Formula  Space group  Functional  Atomic volume [A^3/atom]
rhombohedral actinium bismuth iodide (Ac2BiI2)  R-3m  r2SCAN+rVV10  43.5
Na2HgF6  Pnnm  r2SCAN  15.8
orthorhombic intermetallic La11Mg9Pd4  Cmmm  r2SCAN  28.9
monoclinic cesium praseodymium bismuth sulfide (Cs2PrBiS4)  P2/m  r2SCAN+rVV10  30.8
orthorhombic tungsten iron boride (W2FeB2)  Immm  r2SCAN  10.3
tetragonal scandium ruthenium tin boride (Sc2Ru5SnB2)  P4/mbm  r2SCAN  13.8
trigonal Mg2Ga2Se4S  P-3m1  r2SCAN+rVV10  22.5
Pd5Ag2Au2  P-1  r2SCAN  16.0